Calculated properties

- GeTi5C5Sn (Cm): DFT (LDA) electronic density of states near the Fermi level (within about 0.4 eV) 0.337 states/eV per atom
- gamma-CuTi-type ZrAg: DFT (PBEsol) (remark: without LO-TO splitting) maximum zone-center phonon frequency (no LO-TO splitting) 213 cm⁻¹
- KLaHf2O6 (Pmm2): PBE0@PBE computed min. direct gap 6.628 eV
- Mn (Im-3m): DFT (LDA) (remark: not the ground state) electronic density of states near the Fermi level (within about 0.2 eV) 2.027 states/eV per atom, average vF 3.325 10⁵ m/s, maximum spin magnetic moment on a single atom 0.000 Bohr magnetons [lab value: Mn (γ): ordered moment 2.4 μB (for Mn, antiferromagnetic)]